DFT results

* AlInLa4O (space group I4mm): HISS atomic volume 29.9 Å^3/atom
* BiGeTe2Y4 (space group P2/m): HSE06 atomic volume 28.9 Å^3/atom
* AlBa2LiS4 (space group P21/m): PBEsol atomic volume 24.1 Å^3/atom
* Ag3PtAu4Al8 (space group P1): r2SCAN atomic volume 16.9 Å^3/atom